hexagonal Fe<sub>3</sub>GaGe<sub>2</sub> (No. 191); r2SCAN+DMFT at 600 K with a fixed double counting, paramagnetic, with an assumed rate for phonons; resistivity at 600 K by DMFT: 116 μΩ cm
DyFe2Co2B (Cmm2); r2SCAN+DMFT at 600 K with a fixed double counting, paramagnetic, with an assumed rate for phonons; resistivity at 600 K by DMFT: 136 μΩ cm; paramagnet's Seebeck coefficient at 600 K by DMFT: -2 μV/K